{"compound": "HfZrO4", "space_group": "Pc", "system": "v_O-v_O complex, polar orthorhombic phase, Hf and Zr in alternate (001) planes, charge -1, spin 1/2, on the O site with 2 Hf and 2 Zr at a mean 2.19 Å and the O site with 2 Hf and 2 Zr at a mean 2.19 Å, about C1 symmetry, nucleus: Zr with 6 O at 2.07 to 2.24 Å, 3.4 Å from the atom with the most spin", "method": "r2SCAN on HSE06 geometries", "remark": "hardly checked against measurements for such a metal; this charge is never the stable one; the orbital term is left out, and may be large; the isotropic part lacks core polarization; in a test radical the isotropic part was over 25% off the all-electron value", "axial ⁹¹Zr hyperfine coupling b (A∥ = a + 2b) [MHz]": -2.33}